DFT results

When DyCr2Si2 (I4/mmm, No. 139) is calculated with r2SCAN, the unscreened Drude plasma energy is 3.09 eV, the minimum Drude plasma frequency over polarization directions is 2.66 eV, the energy of the lowest plasmon mode is 17.12 eV, the total solar absorptance of an opaque surface is 51 %, the visible light transmittance of a 10 nm film is 23 % and the hyperbolic bandwidth is 0.00 eV. When Sc6NiSi2 (P-62m) is calculated with r2SCAN, the net magnetization is 0.35 μ_B/atom. When CmCoH6 (R-3m) is calculated with r2SCAN, the heat of formation is -0.38 eV/atom. When Rb2Ga3 (I4/mmm, No. 139) is calculated with r²SCAN+SOC, the SOC-induced valence-band spin splitting is 0.00 meV, the linear spin-splitting coefficient for holes is 0.00 eV Å, the spin splitting of the conduction band is 0.00 meV and the k-linear conduction-band spin-splitting coefficient is 0.00 eV Å.